DFT results

## an O vacancy near the interface of amorphous SiO2 on monolayer MoS2, 8.0 Å into the amorphous SiO2 from interface 1, total charge +1, reaction: Si-H-Si → Si-Si + H on a nearby anion
r2SCAN+rVV10 + harmonic transition-state theory results
remark: one path at one site in one model; may include a change elsewhere in the stack; only H's modes are counted; no tunnelling; not checked against measurements
kinetic isotope effect on the forward rate, hydrogen over deuterium (at 125 °C): 1.9
kinetic isotope effect on the forward rate, hydrogen over deuterium (at 400 °C): 1.6

## amorphous In-Ga-Zn oxide (In:Ga:Zn = 2:1:3), O atom (bonded to 2 In and 1 Ga at 1.86 to 2.18 Å), defect-free, quenched sample 7
r2SCAN results
remark: such values missed their lab check; a learned potential made the glass
quadrupole coupling C_Q of ¹⁷O: 4.03 MHz
field-gradient asymmetry η: 0.44

## the reaction HCOOH* → HCO* + OH* on Mo(110) precovered with 1.1 PhMe per nm², 1.75 nm² cell
rev-vdW-DF2 results
remark: this method missed its lab check on clean surfaces' barriers; any barrier to entering the layer is left out
energy of the transition state relative to the gas-phase reactant: -1.36 eV

## hydroxylated β-Ga₂O₃(010) surface (5.8 terminal OH nm⁻², 5.8 bridging OH nm⁻²), reaction O-H* + ZnCl2 → O-ZnCl* + HCl (first ligand exchange), slab model with a 1.37 nm² lateral cell
HSE06-D3(BJ)//r2SCAN+rVV10 results
remark: r2SCAN+rVV10 missed its lab check on barriers; a higher saddle may lie on the way; a lower path may exist; the saddle covers only a later part of the step; the saddle covers only part of the step
reverse barrier (from the adsorbed products): 0.68 eV

## ordered Hf₀.₅Zr₀.₅O₂ in Pc, monoclinic, oxygen divacancy, on the O site with 2 Hf + 2 Zr neighbours at a mean 2.19 Å and the O site with 2 Hf + 2 Zr neighbours at a mean 2.19 Å, net spin 0 μB at charge 0 and 1 μB at charge -1, metastable configuration at charge 0
HSE06 results
remark: one charge is never the lowest (negative U); the host also self-traps holes; such values missed their lab check
emission width at 0 K (hole capture at charge -1): 0.45 eV

## adsorbed chlorine atom on freestanding single-layer MoS₂ (2H phase) under a biaxial tensile strain of 4%
rev-vdW-DF2 results
remark: such values missed their lab check
transition level above valence band (+1/0): 0.07 eV
transition level below conduction band (+1/0): 0.83 eV
transition level relative to the vacuum level (+1/0): -5.87 eV
transition level above valence band (0/-1): 0.78 eV
transition level below conduction band (0/-1): 0.12 eV
transition level relative to the vacuum level (0/-1): -5.16 eV

## a-InGaZnO₄ obtained at a quenching rate of 3 K ps⁻¹, O atom (bonded to 4 In; 3.84 Å from the defect) at an O vacancy holding one H (charge +1; as H on metal; the missing O was bonded to 2 In and 2 Zn; nearest metals Zn at 1.9 Å, In at 2.0 Å, Zn at 2.3 Å, In at 2.4 Å and Ga at 3.4 Å)
HSE06 on r2SCAN geometries results
remark: such values missed their lab check; a learned potential made the glass
quadrupole coupling C_Q of ¹⁷O: 1.31 MHz

## a free-standing (111) film of 6 cation layers cut from monoclinic (P21/c) Hf0.5Zr0.5O2, Hf and Zr in alternate planes, bare, doped with 1 Sr for Hf and 1 O vacancy per 49 Å² cell, dopants in the outermost cation layer
one-shot HSE06 on r2SCAN+rVV10 orbitals and geometries results
remark: not checked against measurements; the k-mesh can miss a band edge
ionisation energy (face near the dopants): 7.38 eV
ionisation energy (far face): 7.83 eV
electron affinity (face near the dopants): 2.00 eV
electron affinity (far face): 2.46 eV
theoretical band gap (counting any surface states): 5.38 eV

## ordered In₀.₅Al₀.₅P in P4̄m2, tetragonal, Ag atom occupying an Al lattice site
DD-RSH-CAM results
remark: less sure for a partly filled d or f shell
transition level above valence band (0/-1): 0.57 eV
transition level below conduction band (0/-1): 1.80 eV
transition level above valence band (-1/-2): 1.03 eV
transition level below conduction band (-1/-2): 1.34 eV

## amorphous Ga-Zn mixed oxide with a molar Ga-to-Zn ratio of 1:2, H atom (neighbours Ga at 1.58 Å (which has 3 O), Zn at 2.12 Å (3 O); nearest O at 2.56 and 2.56 Å) at an O vacancy holding one H (charge +1; as H on metal; the missing O was bonded to 1 Ga and 3 Zn; nearest metals Ga at 1.7 Å, Zn at 2.2 Å, Zn at 2.3 Å, Zn at 2.6 Å and Zn at 3.4 Å)
LAK on r2SCAN geometries results
remark: such values missed their lab check, which had only other elements; a learned potential made the glass
quadrupole coupling C_Q of ²H: 0.072 MHz
field-gradient asymmetry η: 0.14

## CH₃CHCH/D0_23-ZrAl₃(110) (Al-terminated)
optB88-vdW//rev-vdW-DF2 results
remark: the same calculation in rev-vdW-DF2 missed its lab check
formation energy (against CH4(g) and H2(g)): 2.22 eV

## WN in Pm-3m, He trapped at a vacancy of N, He next to 5 N
r2SCAN results
shortest He-N distance: 2.10 Å
distance of He from the nearest ideal N site (a vacated one): 1.94 Å

## CaO (bulk) in Fm-3m, etch reaction CaO(s) + 2 Hhfac(g) → Ca(hfac)2(g) + H2O(g)
RPBE//r2SCAN+rVV10 results
remark: only r2SCAN+rVV10 has a lab check's verdict
overall reaction energy per atom removed: -0.91 eV

## interstitial Hf in amorphous TiSi, relaxed from the largest voids, site-averaged
r2SCAN results
remark: this method missed its lab check; a learned potential made the glass; single hops understate the barrier to diffusion
barrier of the easiest single hop: 2.07 eV
solution energy at the easiest hop's saddle (against bulk Hf): 1.82 eV

## SiC in P6₃mc, hexagonal, C recoil, 4H stacking, struck atom on one of the non-equivalent sites with 4 Si first neighbours, 0 K cell of 192 atoms, knock-on direction [0.45 0.55 -1 0.12], tilted 26° from the vector to a bonded neighbour, C atom 3.0 Å ahead along the recoil line and 0.8 Å off it
r2SCAN molecular dynamics results
greatest kinetic energy of any other atom (after a recoil of 11.9 eV): 3.3 eV
greatest kinetic energy of any other atom (after a recoil of 17.2 eV): 4.8 eV
greatest kinetic energy of any other atom (after a recoil of 20.6 eV): 5.8 eV
greatest kinetic energy of any other atom (after a recoil of 24.8 eV): 6.8 eV
greatest kinetic energy of any other atom (after a recoil of 29.7 eV): 7.9 eV
greatest kinetic energy of any other atom (after a recoil of 35.7 eV): 9.2 eV

## GaN(101̄0) surface with one NH₂ bonded to each topmost Ga atom and one H to each topmost N atom, reaction N-H* + Ti(NMe2)4 → N-Ti(NMe2)3* + HNMe2 (first ligand exchange), simulation box cross-sectional area: 0.99 nm2
r2SCAN+rVV10 results
remark: this method missed its lab check on barriers; includes a rearrangement after desorption
overall barrier (largest rise from any state to a later one, desorption included): 0.79 eV

## Si vacancy with added H near the interface of pseudomorphic Si0.5Ge0.5 on Si(001), 3.4 Å from interface 1 on the Si side
TASK results
remark: one site in one model; shallow levels aren't counted
stable charge with the Fermi level at the VBM of Si0.5Ge0.5: 0.00 e
stable charge with the Fermi level at the CBM of Si0.5Ge0.5: -2 e

## (2×1)-reconstructed Si(001) slab with the remaining surface sites capped by H atoms, reaction Sb(CH3)3(g) → Sb(CH3)2* + CH3* (dissociative adsorption) at the two atoms of one dimer (bare Si and bare Si), simulation box cross-sectional area: 2.36 nm2
r2SCAN+rVV10 results
Sb-Si distance at the transition state (a bond that the reaction forms): 3.20 Å
C-Si distance at the transition state (a bond that the reaction forms): 2.15 Å
Sb-C distance at the transition state (a bond that the reaction breaks): 2.43 Å

## ZnO(0001) (wurtzite, hydroxylated, 5.6 bridging OH/nm²), C atom (in C9H17N2Zr; bonded to H, 2 C and Zr; one of 5 alike) of the adsorbed product of the step O-H* + ZrCp(NMe2)3 → O-Zr(C5H5)(NMe2)2* + HNMe2, 0.92 nm⁻² coverage
r2SCAN ΔSCF on r2SCAN+rVV10 geometries results
remark: not checked against measurements; the slab has an unscreened polarization field; the product may have lower forms
core-level C 1s binding-energy shift (relative to C bonded to H, 2 C and Zr in gaseous ZrCp(NMe2)3): -2.15 eV
initial-state part of the C 1s shift (relative to C bonded to H, 2 C and Zr in gaseous ZrCp(NMe2)3): -1.33 eV
final-state (screening) part of the C 1s shift (relative to C bonded to H, 2 C and Zr in gaseous ZrCp(NMe2)3): -0.82 eV

## bare GaAs(110), surface Ga atom (bonded to 3 As, and to Cl of the adsorbate; 0.6 Å below the adsorbate-free surface's top heavy atom) beside intact adsorbed Cl2, coverage 0.74 per nm²
PBEsol ΔSCF on r2SCAN+rVV10 geometries results
remark: its lab check passed, but had no case like this; at best metastable, as a reacted form is lower
core-level Ga 2p3/2 binding-energy shift (relative to the substrate's own line): 0.25 eV

## MoSi₂ in I4/mmm, tetragonal, B bound to the Mo vacancy, B adjacent to 4 Si and 3 Mo, including the cost of creating the vacancy, alpha-rhombohedral boron as B source, elemental reservoir for the removed Mo
PBEsol on rescaled r2SCAN geometries results
remark: not checked against measurements; vacancy energies converge slowly with the cell's size in this crystal
solution energy (without zero-point energy): 5.32 eV

## H interstitial in amorphous Sn-Zn-O (Sn:Zn = 1:2), mean across 3 OH sites, each with 2 Sn and 1 Zn next to its O, Fermi level at the bottom of the conduction band, with respect to ½H₂
HSE06 results
remark: a learned potential made the glass; not checked against measurements
formation energy (charge +1): -0.68 eV

## reaction Hf(CH3O)(MeCp)2(CH3)(g) + SiCl4(g) → HfSi(s) + 2 cyclo[C(CH2)CHCHCHCH](g) + CO(g) + CH4(g) + 4 HCl(g)
r2SCAN+rVV10//rev-vdW-DF2 results
remark: this method missed its lab check, putting depositions too far uphill
electronic reaction energy: 9.33 eV
reaction free energy with each gas at 1 bar (200 °C): 4.60 eV
reaction free energy with each gas at 1 bar (300 °C): 3.74 eV
reaction free energy with each gas at 1 bar (400 °C): 2.89 eV

## Si dangling bond (backed by two Si and one Ge) with B in place of the Si near the interface of SiO2 on Si0.5Ge0.5(001) strained to Si, distance from interface 2 into the Si₀.₅Ge₀.₅: 0.8 Å
HISS results
remark: one site in one model; not checked against measurements
passivation reaction energy (negative if exothermic) exchanging atoms with α-rhombohedral B and Si (Fermi level at mid-gap of Si0.5Ge0.5): 0.86 eV

## amorphous In-Ga-Zn oxide (In:Ga:Zn = 1:3:2), nearest metal to an H on metal at an O vacancy holding one H (charge +1)
r2SCAN results
remark: such values missed their lab check; a learned potential made the glass
size of the quadrupole coupling C_Q of ⁶⁷Zn (mean over 4 sites where that is Zn): 20.8 MHz
size of the quadrupole coupling C_Q of ⁶⁷Zn (lowest of 4 sites where that is Zn): 17.9 MHz
size of the quadrupole coupling C_Q of ⁶⁷Zn (highest of 4 sites where that is Zn): 23.0 MHz
scatter (1σ) of the size of the quadrupole coupling C_Q of ⁶⁷Zn (over 4 sites where that is Zn): 2.2 MHz

## amorphous In-Zn mixed oxide with a molar In-to-Zn ratio of 1:2, O atom (bonded to 2 In and 2 Zn; to 2 In and 3 Zn without the defect; 4.00 Å from the defect) at an O vacancy with one H 2.6 Å away (charge -1; as H on metal; the missing O was bonded to 2 In and 1 Zn; the metals nearest to the vacant site are Zn at 1.7 Å, In at 1.7 Å, In at 1.9 Å, In at 3.2 Å and Zn at 3.7 Å)
r2SCAN results
remark: such values missed their lab check; a learned potential made the glass; metals trap two of the electrons, and in HSE06 such forms are almost never as stable as charge +1
quadrupole coupling C_Q of ¹⁷O: 2.22 MHz
field-gradient asymmetry η: 0.60

## bare monoclinic HfO2(001), surface Hf atom (bonded to 4 O, and to O of the adsorbate; 0.8 Å below the adsorbate-free surface's top heavy atom) beside intact adsorbed HCOOH, coverage 0.95 per nm²
r2SCAN+rVV10 results
remark: the surface is metastable, as it has a lower form; at best metastable, as a reacted form is lower; a bond of the surface opens
shortest bond length Hf-O: 1.92 Å
longest bond length Hf-O: 2.22 Å
bond length Hf-O (to the adsorbate): 1.99 Å

## cuprite (Cu₂O), pair made of the H interstitial and the O vacancy, defect charge -1, point group C2v
HSE06 at r2SCAN's lattice results
mean distance from H to 2 Cu neighbours (for the defect's H, 72-site cell, one k-point): 1.685 Å

## amorphous oxide with a metal composition of In:Ga:Zn = 1:2:1, O atom (bonded to 1 In, 1 Ga and 2 Zn; 3.82 Å from the defect) at interstitial H (charge +1; as a hydroxyl; nearest metals Zn at 2.2 Å, Zn at 2.6 Å, Ga at 2.7 Å, Ga at 2.8 Å and In at 2.9 Å)
LAK on r2SCAN geometries results
remark: such values missed their lab check; a learned potential made the glass
quadrupole coupling C_Q of ¹⁷O: 1.11 MHz

## the reaction Cu(hfac)2* + O* → Cu(hfac)* + CF3C(O)2CHC(CF3)O* on Cu(111), hfac: hexafluoroacetylacetonate
optB88-vdW//rev-vdW-DF2 results
remark: the same calculation in rev-vdW-DF2 missed its lab check; only an estimate, as no saddle converged
activation barrier from the separately adsorbed reactants: 0.71 eV

## wurtzite-structured Al₀.₈₆Sc₀.₁₄N(0001) thin film with titanium (0001) top and bottom electrodes shorted together, single-domain film of 8 cation layers, zigzag-chain ordering of the minority cation, hcp Ti coherently strained to the film
r2SCAN+rVV10 results
remark: not checked against measurements; an interface reacted
out-of-plane zero-field polarization of the structure in the film's middle (counted from the layered hexagonal structure): 127.4 μC/cm²
electric displacement field in the film's middle: 130.3 μC/cm²
out-of-plane strain in the film's middle (relative to the bulk at the same in-plane lattice): 0.4 %

## NH-terminated TiN(111) (1 ML of NH on the sites of the next N layer), surface N atom (bonded to 3 Ti; accepting an H bond from N; 0.1 Å below the adsorbate-free surface's top heavy atom) beside reacted NH2 (turned into NH3 (with H from the slab, with no bond to the surface)), 1.08 nm⁻² coverage
r2SCAN ΔSCF on r2SCAN+rVV10 geometries results
remark: its lab check passed, but had no case like this; an idealized termination; other products may be lower
core-level N 1s binding energy (from the Fermi level, calibrated to one measured line): 395.65 eV
core-level N 1s binding-energy shift (relative to the substrate's own line): -1.57 eV
initial-state part of the N 1s shift (relative to the substrate's own line): -1.46 eV
final-state (screening) part of the N 1s shift (relative to the substrate's own line): -0.11 eV